DFT results

crystal; space group; functional; bulk density of states at the Fermi level [states/(eV atom)]
TaN (tantalum(III) nitride); #187; DFT (r2SCAN); 0.0277